compound	space group	case	method	DOS within ~0.4 eV of EF [states/eV per atom]
RhCoCu2Al6	P3m1	-	WC	0.350
A15 Mo3Si	-	substitutional Pd on the Si site, 1 in 8	GGA-PBEsol	0.482